Pt2Co3Ni2Al7 [P2/m] was studied in TPSS (remark: doubtful: it includes the strain energy of another functional's geometry), where its formation energy referenced to the P2/m phases of Pt2Ni5Al7 and Pt2Co5Al7 equals 10.18 meV per atom.